{"formula": "clean (0001) facet of Ru", "case": "inhibitor layer of pyridine (bound by pyridine → pyridine*), 1.57 nm² cell, 0.6 molecules per nm²", "xc": "r2SCAN+rVV10", "vdW surface coverage fraction": 0.21, "diameter of the largest gap in the layer [Å]": 8.6, "mean thickness of the molecular layer, from the surface to each molecule's top atom [Å]": 2.6}
{"formula": "amorphous Al2O3 with 7.2 OH per nm²", "case": "inhibitor layer of acetic acid (bound by AcOH + OH* → C2H3O2* + H2O), 1.11 nm² cell, 0.9 molecules per nm²", "xc": "r2SCAN+rVV10", "remark": "one patch of a glass that a learned potential made; the slab has a lower form", "vdW surface coverage fraction": 0.16, "diameter of the largest gap in the layer [Å]": 9.4, "mean thickness of the molecular layer, from the surface to each molecule's top atom [Å]": 2.2}
{"formula": "amorphous SiO2 with 4.1 OH per nm²", "case": "inhibitor layer of pyridine (bound by pyridine → pyridine*), 1.45 nm² cell, 0.7 molecules per nm²", "xc": "r2SCAN+rVV10", "remark": "one patch of a glass that a learned potential made; the slab has a lower form; this layer may not form", "vdW surface coverage fraction": 0.22, "diameter of the largest gap in the layer [Å]": 9.9, "mean thickness of the molecular layer, from the surface to each molecule's top atom [Å]": 1.0}
{"formula": "bare W(110)", "case": "inhibitor layer of imidazole (bound by imidazole → C3H3N2* + ½ H2), 1.48 nm² cell, 0.7 molecules per nm²", "xc": "r2SCAN+rVV10", "vdW surface coverage fraction": 0.13, "diameter of the largest gap in the layer [Å]": 10.0, "mean thickness of the molecular layer, from the surface to each molecule's top atom [Å]": 4.9}